Computed values

| formula | space group | functional | computed max. energy gap near E_F [eV] | computed energy gap between occupied and unoccupied states [eV] | measured |
|---|---|---|---|---|---|
| PbO | P212121 | r2SCAN+rVV10 | 2.260 | 2.260 | PbO (litharge (α, tetragonal), P4/nmm): band gap 1.9 eV |